Calculated properties

[DFT (r2SCAN)] substitutional Cl on the Ni site at the coincidence-site-lattice interface between Si-terminated NiSi2(111) and N-terminated TiN(111), preferred site, area per solute 0.88 nm², surface cell ratio 7:12, relative rotation 10.9°, residual TiN strain -2.8% / -2.8% (remark: an idealized interface, with no sites tried inside the TiN): distance between the chlorine solute and its closest silicon neighbor = 2.33 angstrom, distance between the chlorine solute and its closest nitrogen neighbor = 2.92 angstrom, net atomic charge of the Cl solute (Bader) = -0.79 e, Voronoi volume VV of solute Cl = 19.4 Å^3